1. supported cluster of 5 rhenium atoms on bare β-Mo<sub>2</sub>N(001), unreacted with the surface: RPBE (remark: the same calculation in r2SCAN+rVV10 missed its lab check; rests on an intact structure that is metastable against reacting with the surface) E(heaped or upright) − E(flat-lying) -1.20 eV
2. Sb_4 cluster on monolayer MoSe<sub>2</sub>, unreacted with the surface: PBEsol (remark: the same calculation in r2SCAN+rVV10 missed its lab check) E(heaped or upright) − E(flat-lying) -1.84 eV
3. 1T-PtSe<sub>2</sub>-monolayer-supported Sn4 cluster, unreacted with the surface: PBEsol (remark: the same calculation in r2SCAN+rVV10 missed its lab check) E(heaped or upright) − E(flat-lying) 0.16 eV
4. a 2-atom Mn cluster on a free monolayer of MoS2, with one top S in 16 missing, unreacted with the surface: rev-vdW-DF2 (remark: the same calculation in r2SCAN+rVV10 missed its lab check; only one of the forms has an atom in the vacancy; the heaped form may be barely stable, or a saddle; its magnetic state differs between methods; the flat form isn't level) E(heaped or upright) − E(flat-lying) 2.23 eV